formula & space group & system & theory & result \\
\hline
α-Al2O3 & R-3c & Mg on Al's site next to Si on Al's site & HSE06 & ε(+/0) − E$_v$ 0.35 eV; donor ionization energy (+/0) 7.76 eV; ε(0/2−) − E$_v$ 7.36 eV; E$_c$ − ε(0/2−) 0.75 eV \\
C$_2$H$_{10}$AlB$_5$N$_2$O$_{10}$(010) slab & Pc & outermost layer H (out of OH), subsurface O (out of OH) and H & r2SCAN+rVV10 & displacement of surface hydrogen atoms away from the middle of the slab 0.14 Å \\